DFT results

Task: estimate the PBEsol result for ordered Cd0.5Hg0.5Te [P-4m2, tetragonal] (under biaxial strain of -1% in the (100) plane).
Answer: atomic volume 34.1 A^3/atom

Task: estimate the PBEsol result for InGa2P3 [I-4m2] (+2.25% shear strain between [100] and [001]).
Answer: average nearest-neighbor distance 2.387 Å, shortest bond length from Ga to its first coordination sphere 2.358 Å and largest Ga–ligand distance in the first coordination shell 2.387 Å